Simulation summary

C14H4S12 (space group P-1, no. 2), +3% uniaxial strain along [010] / HSE06+D3 (remark: doubtful: the cells may differ in a second way, such as a distortion that only some of them made, so their differences needn't come from the stated change) / computed direct band gap 2.141 eV / strain-induced change in total energy 0.488 meV/atom / uniaxial tensile stress (negative in compression) 0.265 GPa
NO2 (space group P-1, no. 2), at 4.5 GPa / HSE06+D3 / computed direct band gap 3.922 eV
C14H10Br2 (space group P21/c, no. 14), at 0.5 GPa / GW (G₀W₀@PBE) / computed direct band gap 5.700 eV
Mg4Se5Sn (space group R-3m, no. 166), +2.25% shear strain between [0001] and [11-20] / r²SCAN / computed direct band gap 1.883 eV